Computed values

| crystal | space group | system | method | remark | result |
|---|---|---|---|---|---|
| Mn2LaSiN | Cmcm | (100) slab, d_slab = 3.8 Å | PBEsol+DMFT | not the ground state | largest lasting moment of a d shell in the paramagnet 2.754 μB; largest instantaneous moment of a d shell 3.141 μB |
| GaFe2Sr3O9 | P-3m1 | Fe-site Zn (Zn_Fe), 1 in every 6 substituted | PBEsol+DMFT | - | largest lasting moment of a d shell in the paramagnet 2.954 μB; largest instantaneous moment of a d shell 3.210 μB |
| Nb7S12 | C2/m | two-dimensional (2D) nanosheet, 2 layers thick | PBEsol+DMFT | - | largest lasting moment of a d shell in the paramagnet 0.810 μB; largest instantaneous moment of a d shell 1.793 μB; mass enhancement of the quasiparticles 1.532 |
| MnGe2 | I4/mcm | Ge-site Ga (Ga_Ge), 1 in every 16 substituted | PBEsol+DMFT | - | largest lasting moment of a d shell in the paramagnet 1.231 μB; largest instantaneous moment of a d shell 2.229 μB |
| Cu2PtMn | P4/mmm | neutral Mn-on-Pt antisite defect (Mn_Pt), 32 atoms/cell | PBEsol+DMFT | - | largest lasting moment of a d shell in the paramagnet 3.823 μB; largest instantaneous moment of a d shell 3.927 μB |
| CuSbTe | Pnma | Cu-site Mn (Mn_Cu), 1 in every 8 substituted | PBEsol+DMFT | - | largest lasting moment of a d shell in the paramagnet 4.751 μB; largest instantaneous moment of a d shell 4.780 μB |
| MgNiO3 | R-3 | (0001) surface, 4.5 Å film | PBEsol+DMFT | - | largest lasting moment of a d shell in the paramagnet 0.034 μB; largest instantaneous moment of a d shell 1.168 μB |
| AlTiZr2 | Fm-3m | (110) slab, d_slab = 9.5 Å | PBEsol+DMFT | - | largest lasting moment of a d shell in the paramagnet 1.057 μB; largest instantaneous moment of a d shell 1.884 μB; mass enhancement of the quasiparticles 1.594 |